Calculated properties

Compound	Symmetry	Method	Net moment [μB/atom]	observed
AgHfCl6	C2/m	r²SCAN+rVV10	0.00	-
Ni3Pt	Pnma, orthorhombic	DFT-r2SCAN	0.66	Ni0.75Pt0.25 (alloy): saturation moment per atom 0.44 μB
C12H9MnO3S	P21/m, monoclinic	r²SCAN+rVV10	0.00	-
CoMnFeO4	P4122, tetragonal	r²SCAN+U	0.86	-
alpha-CoSn3	-	DFT-r2SCAN	0.00	-
PuSbOSe2	P4/nmm, tetragonal	r²SCAN+rVV10	0.97	-
Sc4MnRu5	P4/mmm, tetragonal	DFT-r2SCAN	0.00	-
YMgNi4	F-43m, cubic	DFT-r2SCAN	0.08	-
Sc2Mn2GeSiC	Cm, monoclinic	DFT-r2SCAN	0.05	-
Y3Fe7Ga2	R-3m, rhombohedral	DFT-r2SCAN	1.14	-
Ba3Cu3Sc3InO12	I222, orthorhombic	DFT-r2SCAN	0.14	-
CuPd2F6	C2/c, monoclinic	r²SCAN+U+rVV10	0.00	-